Simulation summary

| crystal | symmetry | functional | elastic tensor component C11 [GPa] | elastic tensor component C12 [GPa] | elastic tensor component C13 [GPa] | elastic tensor component C22 [GPa] | elastic tensor component C23 [GPa] | elastic tensor component C33 [GPa] |
|---|---|---|---|---|---|---|---|---|
| monoclinic LaAuS2 | Pc | r2SCAN+rVV10 | 66.2 | 23.5 | 29.3 | 41.3 | 31.7 | 74.2 |